| crystal | system | functional | remark | result |
|---|---|---|---|---|
| oxygen vacancy with incorporated nitrogen near the interface between amorphous Al2O3 and the amorphous InGaZnO4 beneath it | 0.6 Å into the a-Al2O3 from interface 1 | r²SCAN | one site in one model; a metastable level in HSE06; the glass itself may hold the carrier; the same calculation in HSE06 missed its lab check | transition level above valence band of amorphous InGaZnO4 (0/-1) 0.89 eV |
| O vacancy near the amorphous SiO2/amorphous InGaZnO4 interface | distance to interface 2 = 2.2 Å, in a-InGaZnO4, nearest neighbors 1 × Ga, 2 × Zn | TASK | one site in one model; one charge is only metastable; the glass itself may hold the carrier; the defect moves or rebonds away from this site; not converged with the cell's size; an unsure charge correction; a lower structure may be missing; the same calculation in HSE06 missed its lab check | transition level above valence band of amorphous InGaZnO4 (+2/+1) 2.73 eV |
| extra O atom at an interstitial site near the amorphous HfO2/amorphous InGaZnO4 interface | 3.9 Å from interface 1 in a-HfO2, coordinated by 3 Hf and 1 O in the +2 charge state and by 3 Hf in the -2 charge state | HSE06 | one site in one model; a metastable level; the glass itself may hold the carrier; not converged with the cell's size; this method missed its lab check | transition level above valence band of amorphous InGaZnO4 (+1/0) 1.86 eV; transition level below conduction band of amorphous InGaZnO4 (+1/0) 0.76 eV; transition level above valence band of amorphous HfO2 (+1/0) 1.49 eV; transition level below conduction band of amorphous HfO2 (+1/0) 4.06 eV |